Calculated properties

SiSn (P63mc); DFT-LDA; formation energy 0.15 eV per atom
B3 aluminum phosphide; HSEsol; calculated lowest direct band-gap energy E_dir 4.104 eV; vs experiment: smallest direct gap 3.62 eV (zincblende, 298 K)